DFT results

In<sub>Hf</sub>-N<sub>O</sub> in monoclinic HfO<sub>2</sub> (charge state +1, 3-fold coordinated O site, C1 symmetry) was studied in RPBE at r2SCAN's lattice, where its length of the defect's N-O bond equals 1.411 Å.